Simulation summary

LAK on r2SCAN geometries run on amorphous InGaZnO4, O atom (bonded to 1 Ga and 2 Zn; 3.16 Å from the defect) at an O vacancy holding one H (charge -1; as H on metal; the missing O was bonded to 1 Ga and 2 Zn; nearest metals Ga at 1.8 Å, Zn at 2.1 Å, In at 2.5 Å, Zn at 3.0 Å and Zn at 3.4 Å) (remark: such values missed their lab check; a learned potential made the glass; metals trap two of the electrons, and in HSE06 such forms are almost never as stable as charge +1; includes a lasting rearrangement of the glass) finished: C_Q (e²qQ/h) of ¹⁷O = 4.82 MHz